Simulation summary

Q: What does r²SCAN+rVV10 give for the reaction O-Si(SiCl3)Cl2* + H2 → O-SiH(SiCl3)Cl* + HCl (co-reactant's ligand exchange; following O-H* + Si2Cl6 → O-Si(SiCl3)Cl2* + HCl; the grafted Si is bonded to one O of the surface; SiCl3 = trichlorosilyl) on hydroxylated α-cristobalite SiO$_{2}$(101) (single silanols, 4.9 OH/nm²) (periodic cell with a 1.63 nm² cross section)?
A: The final-state Si–H bond length (new bond) is 1.48 Å.